KTl₂AlF₆ [Fm3̄m, #225] by HSE06 → heat of formation -2.84 eV per atom
Ge3Si11 [R3m] by optPBE-vdW (remark: doubtful: it includes the strain energy of another functional's geometry) → heat of formation 0.02 eV per atom